Simulation summary

atomic H adsorbed on Rh(111) precovered with 6.0 H per nm², 1.01 nm² cell / rev-vdW-DF2 / shortest bond from adsorbate H to surface Rh: 1.81 Å